Simulation summary

formula; space group; case; method; density of states within about 0.4 eV of the Fermi level [states/eV per atom]
In6Ag3Sr2; P31m; neutral In vacancy (V_{In}) (10-fold site), 33-atom cell; DFT-r2SCAN; 0.433